An O vacancy neighboring a Ga atom occupying a Ti lattice site in rutile (TiO$_2$) (charge +2, spin 1/2, about C1 symmetry, nucleus: Ti with 6 O at 1.90 to 2.01 Å, 4.44 Å from the atom with the most spin) was studied in HSE06 hybrid DFT, where its isotropic ⁴⁷Ti hyperfine coupling a equals -0.62 MHz, its axial ⁴⁷Ti hyperfine coupling b (A∥ = a + 2b) equals -0.15 MHz, its quadrupole coupling eQVzz/h of ⁴⁷Ti equals -15.5 MHz, its field-gradient asymmetry η equals 0.42 and its net spin on the atom (in its Voronoi cell) equals 0.001 electrons. Within r2SCAN on HSE06 geometries, a Ti atom occupying a Si lattice site neighboring a P atom occupying a C lattice site in 4H-SiC (4H polytype, charge 0, spin 1/2, on the quasi-cubic site of C and the quasi-cubic site of Si, about Cs symmetry, nucleus: Ti with 4 C at 1.97 to 2.40 Å, 1 P at 2.36 Å and 1 Si at 2.63 Å, part of the defect and with the most spin) (remark: transition-metal guests' couplings missed their lab check; not fully relaxed; much of the isotropic part may be the PAW potential's error; the orbital term is left out, and may be large; in a test radical the isotropic part was over 25% off the all-electron value) is found to have an isotropic ⁴⁷Ti hyperfine coupling a of 14.9 MHz. A Mn atom occupying a Ti lattice site in tetragonal TiSrO$_3$ (charge -2, spin 5/2, about Ci symmetry, nucleus: Ti with 6 O at 1.81 to 2.03 Å, 3.88 Å from the atom with the most spin, mean of 4 alike) was studied in HSE06 hybrid DFT (remark: hardly checked against measurements for such a metal; some of the distortion may be the host's own), where its isotropic ⁴⁷Ti hyperfine coupling a equals -0.19 MHz and its axial ⁴⁷Ti hyperfine coupling b (A∥ = a + 2b) equals -0.16 MHz. A Li interstitial defect neighboring a Ti atom occupying a Hf lattice site in monoclinic HfO$_2$ (charge 0, spin 1/2, about C1 symmetry, nucleus: Ti with 7 O at 2.02 to 2.41 Å and 1 Li at 2.31 Å, part of the defect and with the most spin) was studied in HSE06 hybrid DFT (remark: transition-metal guests' couplings missed their lab check; much of the isotropic part may be the PAW potential's error; the orbital term is left out, and may be large), where its isotropic ⁴⁷Ti hyperfine coupling a equals 42.3 MHz.